First-principles data

BeSiO3 (Cc) was studied in r²SCAN, where its net moment equals 0.0 μB/atom.

stannite Cu$_{2}$ZnSiTe$_{4}$ (temperature: 300, mass of: Cu, mass: 107.9) was studied in Boltzmann equation in r2SCAN, with Cu's mass set to 107.9, where its share of the lattice thermal conductivity that is tunnelling between modes at 300 K by the Boltzmann equation in r2SCAN, with one element's mass changed equals 1.28 %, its share of the heat-carrying phonons' scattering that is by four-phonon collisions at 300 K by the Boltzmann equation in r2SCAN, with one element's mass changed equals 11.4 %, its free path beyond which half of the heat is carried at 300 K by the Boltzmann equation in r2SCAN, with one element's mass changed equals 158.3 nm, its lattice thermal conductivity along a at 300 K by the Boltzmann equation in r2SCAN, with one element's mass changed equals 6.21 W/(m K), its lattice thermal conductivity along b at 300 K by the Boltzmann equation in r2SCAN, with one element's mass changed equals 6.21 W/(m K) and its lattice thermal conductivity along c at 300 K by the Boltzmann equation in r2SCAN, with one element's mass changed equals 4.75 W/(m K).

tetragonal Ba$_{2}$WO$_{5}$ (P4mm, #99) was studied in r²SCAN, where its shear modulus equals 26 GPa and its Young's modulus equals 66 GPa.

tetragonal CoNiSi$_{4}$ (I4$_{1}$/amd, #141) was studied in r²SCAN, where its bulk modulus equals 190 GPa.